Calculated properties

[r2SCAN+U] CrWF₆ [R-3], at 600 kelvin: third-order force as a percentage of the second-order force for classical thermal displacements = 26, 100 × τ_4ph⁻¹/τ_total⁻¹ for heat-carrying modes = 18, coherence contribution to lattice thermal conductivity in percent = 10